Compound; Symmetry; System; Functional; Remark; Result
rock-salt AgCl; Fm-3m; +1.12% shear strain between [110] and [001]; r2SCAN meta-GGA; -; "E_strained − E_unstrained 0.050 meV/atom; tangential stress 0.060 GPa"
ordered Hf₀.₈Ti₀.₂C; Immm, orthorhombic; -1.6% biaxial strain in the (100) plane; MACE-MPA-0 (machine-learned potential); -; "E_strained − E_unstrained 11.86 meV/atom; mean in-plane stress (negative in compression) -9.943 GPa"
Al3InN4; P63mc; +2% biaxial strain in the (0001) plane; PET-OMat-S (machine-learned potential); -; "E_strained − E_unstrained 10.39 meV/atom; mean in-plane stress (negative in compression) 6.809 GPa"
calcium hafnium nitride Ca₄HfN₄; P1̄, triclinic; -2% biaxial strain in the (100) plane; PET-OMat-S (machine-learned potential); -; "E_strained − E_unstrained 6.709 meV/atom; mean in-plane stress (negative in compression) -3.171 GPa"
ordered W₀.₅Mo₀.₅S₂; -; two-dimensional crystal, +1.5% uniaxial strain in its plane, at right angles to a shortest lattice vector; DFT (PBE); -; "E_strained − E_unstrained 2.658 meV/atom; in-plane uniaxial stress (+ tensile, − compressive) 1.898 N/m"
ordered MgS₀.₅Te₀.₅; P3m1, trigonal; -1% biaxial strain in the (0001) plane; SevenNet-0 (machine-learned potential); -; "E_strained − E_unstrained 1.243 meV/atom; mean in-plane stress (negative in compression) -0.717 GPa"
Ta3S2; Aem2; +3% biaxial strain in the (100) plane; DFT (PBE); -; "E_strained − E_unstrained 21.22 meV/atom; mean in-plane stress (negative in compression) 5.452 GPa"
4H-Ge; P63/mmc; +1.5% biaxial strain in the (10-10) plane; GFN1-xTB (tight binding); -; "E_strained − E_unstrained 4.151 meV/atom; mean in-plane stress (negative in compression) 1.819 GPa"
Ruddlesden-Popper Ba₂ZrO₄; -; -3% uniaxial strain along [110]; DFT (PBE); -; "E_strained − E_unstrained 7.785 meV/atom; σ_uniaxial (tensile > 0) -4.785 GPa"
Cd₆SeSTe₄; P3, trigonal; +1.2% uniaxial strain along [1-100]; DFT-LDA; -; "E_strained − E_unstrained 0.524 meV/atom; σ_uniaxial (tensile > 0) 0.511 GPa"
HfZrS₂Se₂; Pm, monoclinic; +2.4% uniaxial strain along [010]; PET-OMat-S+D3(BJ) (machine-learned potential); -; "E_strained − E_unstrained 4.574 meV/atom; σ_uniaxial (tensile > 0) 2.604 GPa"
magnesium zinc oxide MgZn₂O₃; Imm2, orthorhombic; +2.4% uniaxial strain along [001], other dimensions held; SevenNet-0 (machine-learned potential); -; "E_strained − E_unstrained 3.245 meV/atom; σ_uniaxial (tensile > 0) 3.480 GPa"
InGa3As3Sb; Cm; +1.5% uniaxial strain along [001]; DFT-LDA; -; "E_strained − E_unstrained 1.637 meV/atom; σ_uniaxial (tensile > 0) 1.384 GPa"
TlInN2; Cm; +4.5% shear strain between [001] and [010]; DFT-LDA; -; "E_strained − E_unstrained 4.646 meV/atom; tangential stress 2.054 GPa"
quartz (SiO₂); P3₂21, trigonal; +3% biaxial strain in the (0001) plane; non-SCC DFTB (tight binding); -; "E_strained − E_unstrained 4.945 meV/atom; mean in-plane stress (negative in compression) 2.025 GPa"
ZrTi3O8; P1; -0.5% biaxial strain in the (001) plane; rigid-ion Morse (force field); doubtful; "E_strained − E_unstrained 0.543 meV/atom; mean in-plane stress (negative in compression) -1.415 GPa"